First-principles data

Compound  Space group  System  Method  Remark  Result  measured
4Hc-tantalum diselenide  P6_3mc  Ag at the Ta position (site 1 of 2), sublattice concentration 1/12  rVV10  -  D(E) averaged from about 0.4 eV below to about 0.4 eV above E_F 0.691 states/eV per atom  -
EuMg2Sb2  P-3m1  neutral Kr in an interstitial position, supercell of 30 atoms  DFT-PBEsol  -  greatest distance moved by any host atom 0.090 angstrom  -
Cu8SiGe  P4/m  -  DFT-HSE06  -  atomic volume 12.3 Å³/atom  -
AlCdSbSe (11-20)  R3m  film 10.8 angstroms in thickness  DFT-HSE06  -  calculated direct gap E_g,dir 1.882 eV  -
rhombohedral aluminium carbide  R-3m  Bi at the Al position (site 1 of 2), sublattice concentration 1/28  DD-r2SCANH  -  calculated widest gap in the density of states around E_F 1.828 eV; calculated HOMO-LUMO gap 0.391 eV  undoped Al4C3 (R-3m): band gap 3.0 eV (approximate value)
Ir3RhSr2  R-3m  neutral Sr vacancy, supercell of 24 atoms  DFT-HSE06  -  D(E) averaged from about 0.4 eV below to about 0.4 eV above E_F 0.602 states/eV per atom  -
Ca3FeN3  Cmcm  -  PET-OMat-S (machine-learned potential)  -  atomic volume 15.4 Å³/atom  -
InAl2P2As  Cm  (010) surface, 6.0 Å film  DFT-HSE06  -  calculated direct gap E_g,dir 1.401 eV  -
HfGe2  -  (100) film, about 8 Å thick, with Pb for the outermost Ge  DFT-r2SCAN  -  electron work function 4.26 eV  -
EuHgPb (10-10)  P6_3mc  film 12.9 angstroms in thickness  HSEsol  doubtful  D(E) averaged from about 0.2 eV below to about 0.2 eV above E_F 0.302 states/eV per atom  -
CoCu2Pd9  P4/mmm  neutral H in an interstitial position, vs. pure elements, 48 atoms/cell  DFT-PBEsol  not the ground state  defect formation energy -0.22 eV  -
YInO3 (yttrium indium oxide)  P6_3cm  Dy at the Y position (site 2 of 2), sublattice concentration 1/6  MACE-MPA-0 (machine-learned potential)  -  ΔE_sub -0.10 eV  -
BrClH6K4Pd2  Imm2  -  DFT (LDA)  doubtful  m_h* (harmonic average over directions) 1.016 m_e  -
As2Ga6P3Sb  Cm  Ge at the As position (site 2 of 2), sublattice concentration 1/6  DFT-r2SCAN  -  ΔE_sub 1.22 eV  -
HfAuIn  P-6m2  Ni substituting for Au, 1 in 12  DFT-HSE06  doubtful: it includes the strain energy of another functional's geometry  ΔE_sub 0.32 eV  -
AsNpS  P4/nmm  -  DFT-PBEsol  -  D(E) averaged from about 0.2 eV below to about 0.2 eV above E_F 1.800 states/eV per atom; spin polarisation in the vicinity of the Fermi level 85.13 %; maximum local spin moment 3.265 Bohr magnetons  -
ScIrAl2  Cmcm  -  SevenNet-0 (machine-learned potential)  -  lowest zone-center optical phonon frequency (negative if imaginary) 57.46 cm^-1  -
MgRuO4  P2/c  (001) surface, 7.6 Å film  DFT-HSE06  doubtful  calculated direct gap E_g,dir 0.961 eV  -
NbSe2  P63/mmc  Sb substituting for Se (site 2 of 2), 1 in 32  HSE06+D3(BJ)  doubtful: the cells may differ in a second way, such as a distortion that only some of them made, so their differences needn't come from the stated change  D(E) averaged from about 0.4 eV below to about 0.4 eV above E_F 0.442 states/eV per atom  -
As2K2Si  Ibam  -  PBEsol+D3(BJ)  -  ΔE_f -0.46 eV atom⁻¹  -
GaAl2B2N5  Imm2  (010) surface, 21.4 Å film  r2SCAN+SOC  -  E_surf 3.00 J m⁻²  -
AlInS2Se  Cmc2_1  -  HSE06+D3  -  calculated direct gap E_g,dir 2.810 eV  -
ClLuO3Se (010)  Pnma  film 6.8 angstroms in thickness  HISS  -  calculated VBM–CBM gap 6.99 eV  -
CIn2Y6  Fm-3m  P at the C position, sublattice concentration 1/4  DFT-HSE06  -  D(E) averaged from about 0.4 eV below to about 0.4 eV above E_F 0.608 states/eV per atom  -
Zr2Si (dizirconium silicide)  I4/mcm  Na at the Si position, Na doping level: 12.5%  DFT-PBEsol  -  D(E) averaged from about 0.4 eV below to about 0.4 eV above E_F 0.678 states/eV per atom  -
GeSi11  Fmm2  In substituting for Si (site 6 of 8), 1 in 33  DFT (LDA)  doubtful  net spin magnetisation per cell 0.000 Bohr magnetons; maximum local spin moment 0.000 Bohr magnetons  -
N6Y5Zr  C2/m  -  SevenNet-0 (machine-learned potential)  -  bulk elastic modulus 157 GPa  -
Bi2La2PSc2  I4/mmm  Sb at the Bi position, sublattice concentration 1/10  DFT-HSE06  -  ΔE_sub -0.40 eV  -
Bi4Sb2Se4Te5  P1  Pb substituting for Sb (next to 4 Se and 2 Te), 1 in 4  r2SCAN+D3(BJ)  -  ΔE_sub -0.47 eV  -
ordered Ga0.375Al0.625P0.5As0.5  P1  Sn at the Ga position (site 3 of 3), sublattice concentration 1/6  DFT-PBEsol  -  calculated widest gap in the density of states around E_F 1.169 eV; calculated HOMO-LUMO gap 0.000 eV  -
Al4Ni3Pt  I4/mmm  neutral Al on the Pt site, supercell of 32 atoms  DFT-HSE06  -  D(E) averaged from about 0.4 eV below to about 0.4 eV above E_F 0.279 states/eV per atom  -
ZrNbAl4  F-43m  neutral Al vacancy, 24-atom cell  DFT-r2SCAN  -  D(E) averaged from about 0.4 eV below to about 0.4 eV above E_F 0.287 states/eV per atom  -